Calculated properties

NbFe$_{4}$Al (space group No. 216) by r2SCAN meta-GGA -> CIE L* 80, CIELAB a* -2, color parameter b* 1, CIE 1976 a,b chroma 3
SmP5O14 (space group P21/c) by r2SCAN meta-GGA (remark: 4f levels left out) -> theoretical smallest valence-to-conduction band separation at the same k-point 6.34 eV
NbIr$_{4}$Zn$_{3}$ (space group No. 123), recoil-free γ-ray resonance absorption by iridium-193 by r2SCAN meta-GGA -> isomer shift at Ir nuclei with respect to a metallic Ir absorber -0.53 mm/s
LaAg$_{10}$Al$_{2}$ (space group No. 69) by r2SCAN meta-GGA -> NN Ag–Ag separation 2.70 Å, first-neighbor distance r(Ag–Al) 2.70 Å, first-neighbor distance r(La–Ag) 3.31 Å
La2Pd3Zn4Sn (space group P-4m2) by r2SCAN meta-GGA -> first-neighbor distance r(Pd–Zn) 2.52 Å, first-neighbor distance r(Zn–Sn) 2.66 Å, first-neighbor distance r(La–Zn) 3.26 Å
C$_{13}$H$_{13}$N$_{5}$O$_{6}$ (space group No. 2) by r²SCAN+rVV10 -> energy separation ΔE to the next valence band 0.15 eV
Ba3AlO (space group Pm-3m) by r²SCAN+rVV10 -> average Bader volume of Ba 30.3 Å³, average Bader volume of Al 54.0 Å³, average Bader volume of O 16.2 Å³
ZnGe$_{2}$F$_{6}$ (space group No. 15) by r²SCAN+rVV10 -> average Bader volume of Zn 9.0 Å³, average Bader volume of Ge 22.7 Å³, average Bader volume of F 14.9 Å³